WMoN (110) surface (I4_1md), slab thickness = 7.5 Å
functional: MACE-MPA-0 (machine-learned potential)
surface energy: 2.29 J/m²

GeSi2C2Sn (100) surface (I-4m2), slab thickness = 5.2 Å
functional: DFT (PBEsol)
remark: doubtful: the cells may differ in a second way, such as a distortion that only some of them made, so their differences needn't come from the stated change
surface energy: 1.48 J/m²

SnGeSSe (11-20) surface (R3m), slab thickness = 6.0 Å
functional: r2SCAN+rVV10
remark: doubtful: it includes the strain energy of another functional's geometry
surface energy: 0.46 J/m²

CuAl4 (010) surface (Immm), slab thickness = 7.7 Å
functional: DFT-LDA
surface energy: 1.19 J/m²

ordered Ga0.2Al0.8P (11-20) surface (R3m), slab thickness = 7.8 Å
functional: DFT (PBE)
surface energy: 0.85 J/m²

MgHgZnS3 (11-20) surface (P3m1), slab thickness = 6.0 Å
functional: DFT (PBE)
surface energy: 0.46 J/m²

4H-Au (0001) surface, slab thickness = 4.8 Å
functional: DFT (PBE)
surface energy: 0.97 J/m²
experimental value: Au (Fm-3m): mean surface energy = 1.41 J/m² (at melting point, in vacuum, zero creep)

ScAlN2 (P4/mmm), (110) surface, 4.3 Å film
functional: SCAN
remark: doubtful: it includes the strain energy of another functional's geometry
surface energy: 1.20 J/m²

In3PAs2 (Imm2), (100) surface, 8.5 Å film
functional: DFT (PBEsol)
surface energy: 0.57 J/m²

CoNiGeSi (010) surface (Pmc2_1), slab thickness = 17.5 Å
functional: revPBE
remark: doubtful: it includes the strain energy of another functional's geometry
surface energy: 1.87 J/m²

Sr2CuO3 (001) surface (Immm), slab thickness = 12.7 Å
functional: DFT (PBE)
surface energy: 0.58 J/m²

A-type Lu2O3 (0001) surface, slab thickness = 5.8 Å
functional: PET-OMat-S+D3(BJ) (machine-learned potential)
surface energy: 1.07 J/m²

CaGe (001) surface (Cmcm), slab thickness = 15.7 Å
functional: DFT (r2SCAN)
surface energy: 0.70 J/m²

wurtzite CdSe (10-10) surface (P6_3mc), slab thickness = 14.9 Å
functional: DFT (PBE)
remark: doubtful: it includes the strain energy of another functional's geometry
surface energy: 0.23 J/m²

tetragonal rutile VO2 (100) surface, slab thickness = 6.8 Å
functional: PET-OMat-S (machine-learned potential)
surface energy: 1.04 J/m²

PbSb2O6-type SrSb2O6 (10-11) surface, slab thickness = 3.5 Å
functional: MACE-MPA-0 (machine-learned potential)
surface energy: 0.86 J/m²

LiAgF2 (P63/mmc), (11-20) surface, 5.9 Å film
functional: PBE+D4
remark: doubtful: it includes the strain energy of another functional's geometry
surface energy: 0.65 J/m²

alpha-quartz SiO2 (10-10) surface, slab thickness = 15.9 Å
functional: DFT (PBEsol)
remark: doubtful: it includes the strain energy of another functional's geometry
surface energy: 2.45 J/m²
experimental value: surface energy = 1.03 J/m² (quartz, (10-10) face)

Sn7S2Se5 (100) surface (C2/m), slab thickness = 8.4 Å
functional: DFT (PBE)
remark: doubtful: it includes the strain energy of another functional's geometry
surface energy: 0.22 J/m²

α-KHF2 (I4/mcm), (100) surface, 11.2 Å film
functional: DFT-LDA
remark: doubtful: it includes the strain energy of another functional's geometry
surface energy: 0.37 J/m²

TiTaSi4 (110) surface (F222), slab thickness = 6.2 Å
functional: DFT (PBEsol)
surface energy: 2.75 J/m²

CdSnAs2 (11-20) surface (R-3m), slab thickness = 6.0 Å
functional: DFT (r2SCAN)
surface energy: 0.65 J/m²

PtPdSi2 (100) surface (Pmn2_1), slab thickness = 5.3 Å
functional: PET-MAD-S 1.6 (machine-learned potential)
surface energy: 1.51 J/m²

CaF2-type PtAl2 (110) surface, slab thickness = 8.4 Å
functional: PW91
remark: doubtful: it includes the strain energy of another functional's geometry
surface energy: 1.30 J/m²

LuGaO3 (001) surface (C2/m), slab thickness = 17.9 Å
functional: DFT (PBEsol)
surface energy: 1.65 J/m²

ordered Mg0.6Zn0.4O (100) surface (C2/m), slab thickness = 8.7 Å
functional: MACE-MPA-0 (machine-learned potential)
surface energy: 2.25 J/m²

MnP-type PdSi (100) surface (Pnma), slab thickness = 13.9 Å
functional: MACE-MPA-0 (machine-learned potential)
surface energy: 1.49 J/m²

Ni2In3 (P-3m1), (10-10) surface, 11.3 Å film
functional: DFT (PBEsol)
surface energy: 1.49 J/m²

Hf4CN (010) surface (Cmmm), slab thickness = 7.5 Å
functional: DFT (PBE)
remark: doubtful: it includes the strain energy of another functional's geometry
surface energy: 2.18 J/m²

TiVSi4 (Amm2), (010) surface, 5.2 Å film
functional: PET-OMAD-S (machine-learned potential)
surface energy: 2.10 J/m²

Ge4Si3C (11-20) surface (P3m1), slab thickness = 9.4 Å
functional: DFT (r2SCAN)
surface energy: 0.69 J/m²

wurtzite AlAs (11-20) surface (P6_3mc), slab thickness = 4.0 Å
functional: MS2
remark: doubtful: it includes the strain energy of another functional's geometry
surface energy: 0.70 J/m²